[HSE06] Hg2Zn5O7 [I-4m2]: heat of formation = -1.11 eV per atom
[PBEsol] ScCuTe2 [I-42d, No. 122]: heat of formation = -0.56 eV per atom
[MACE-MPA-0 (machine-learned potential)] Ti5Fe3 [Cmmm]: heat of formation = -0.22 eV per atom
[TM] PbSn2HgSe4 [Imma], Imma order with 62% unlike pairs (remark: doubtful: it includes the strain energy of another functional's geometry): heat of formation = -0.37 eV per atom
[rev-vdW-DF2] Hf3Mn2Ag [P4/mmm] (remark: doubtful: it includes the strain energy of another functional's geometry): heat of formation = -0.19 eV per atom
[HSE06] MgHgS2 [Cm]: heat of formation = -0.88 eV per atom
[OFR2] ZnTiF6 [P-31c]: heat of formation = -3.00 eV per atom
[HSE06] ZrMo2Se5Te [P3m1, No. 156] (remark: doubtful: it includes the strain energy of another functional's geometry): heat of formation = -0.68 eV per atom
[r2SCAN+D3(BJ)] arsenic monosulfide [P63mc, No. 186]: heat of formation = 0.41 eV per atom; vs experiment: AsS (realgar, P21/c): formation enthalpy -30.9 kJ/mol (298.15 K)
[MS2] Mn7Ge [Fm-3m] (remark: doubtful: it includes the strain energy of another functional's geometry): heat of formation = 0.30 eV per atom
[PET-OMat-S (machine-learned potential)] Mo3HfSe2Te6 [P3m1, No. 156] (remark: doubtful: it includes the strain energy of another functional's geometry): heat of formation = -0.46 eV per atom
[rMS-RPBEl] Au7Ge [Fm-3m]: heat of formation = 0.03 eV per atom
[r2SCAN] Mg2Cd3SSe4 [R3m, No. 160]: heat of formation = -1.04 eV per atom
[PBEsol] Sn5S2SeTe2 [R-3m, No. 166] (remark: doubtful: it includes the strain energy of another functional's geometry): heat of formation = -0.46 eV per atom
[SevenNet-0 (machine-learned potential)] FeCoNi5 [Imm2]: heat of formation = 0.01 eV per atom
[rMS-RPBEl] Hg3Zn2S5 [R3m] (remark: doubtful: it includes the strain energy of another functional's geometry): heat of formation = -0.27 eV per atom
[r2SCAN] barium orthovanadate [C2/m, No. 12]: heat of formation = -3.18 eV per atom
[r2SCAN+SOC] SnCu2Te3 [Imm2, No. 44] (remark: doubtful: it includes the strain energy of another functional's geometry): heat of formation = -0.17 eV per atom; vs experiment: SnCu2Te3 (phase not stated): formation enthalpy -118.7 kJ/mol (298 K, EMF)
[RPA@r2SCAN] BiSbAs2 [R3m, No. 160] (remark: doubtful: it includes the strain energy of another functional's geometry): heat of formation = 0.03 eV per atom
[BLYP] Ba2ScO4 [I4/mmm] (remark: doubtful: it includes the strain energy of another functional's geometry): heat of formation = -3.01 eV per atom
[PBEsol] Sn8Au2Pd3Ni [Pm, No. 6]: heat of formation = -0.38 eV per atom
[PET-OMat-S (machine-learned potential)] Ba2Ag2Te2Se [C2/m]: heat of formation = -1.09 eV per atom
[HSE06] Al5Ga2As4Sb3 [R3m, No. 160] (remark: doubtful: it includes the strain energy of another functional's geometry): heat of formation = -0.42 eV per atom
[r2SCAN] carbon dioxide [P42/mnm, No. 136], P41212 before optimization (remark: doubtful: it includes the strain energy of another functional's geometry): heat of formation = -1.35 eV per atom
[rSCAN] Cs2NbBr4I2 [I4/mmm] (remark: doubtful: it includes the strain energy of another functional's geometry): heat of formation = -1.51 eV per atom
[SevenNet-0 (machine-learned potential)] PbZrBa2O6 [C2/m, No. 12]: heat of formation = -2.51 eV per atom
[r2SCAN] Lu2BiO2 [I4/mmm]: heat of formation = -2.88 eV per atom
[r2SCAN] AgTa [Pm-3m, No. 221]: heat of formation = 0.66 eV per atom
[r2SCAN] AgIrLa [Imma, No. 74]: heat of formation = -0.40 eV per atom
[HSE06] Bi4Ag2Ba3 [C2/m, No. 12]: heat of formation = -0.71 eV per atom
[r2SCAN] Cu2AgCo2 [I4mm, No. 107]: heat of formation = 0.15 eV per atom
[r2SCAN] copper zinc germanium selenide [Aem2, No. 39]: heat of formation = -0.44 eV per atom